Task: estimate the optB88-vdW result for tellurium (#152) ([0001], [1-100] shear strain component = +1.5%) (remark: doubtful: the gap is so narrow that the bands may be crossed or inverted).
Answer: calculated bandgap energy 0.10 eV
As measured, unstrained Te (hexagonal, P3121) has a band gap of 0.33 eV.

Q: What does r2SCAN give for In2AlGaSe4 (#8)?
A: The average volume per atom is 27.6 Å³ per atom.